crystal & system & theory & remark & net growth per cycle (GPC) of Ir at 200 °C [atoms/nm²] \\
\hline
Ir thermal ALD on Ir(111) with Ir(C₂H₄)₂(acac) as precursor and NH₃ as co-reactant & doses: 10 Pa for 2 s then 100 Pa for 10 s, with 5 s purges, acac: acetylacetonate & a mean-field microkinetic model on r2SCAN+rVV10//rev-vdW-DF2 (worse than guessing on published processes) & this model missed its lab check; the model has no sink for the precursor's carbon, so any that stays limits growth; no growth of Ir, with solid C favoured; that may be false, as this functional puts deposition too far uphill & 0.00 \\